Simulation summary

Crystal & Space group & Case & Functional & Remark & Maximum atomic magnetic moment [Bohr magnetons] & Minimum local magnetic moment (negative if antiparallel to the largest) [Bohr magnetons] & net magnetic moment per 9-atom cell (sum of atomic moments) [Bohr magnetons] \\
\hline
Ru₂Si & Pnma & free-standing [010] nanowire (d = 0.61 nm), 9 atoms per unit cell, composition Ru₆Si₃ & r2SCAN & magnetic here, unlike the bulk, perhaps spuriously; a lower magnetic state may have been missed & 1.60 & -0.03 & 4.44 \\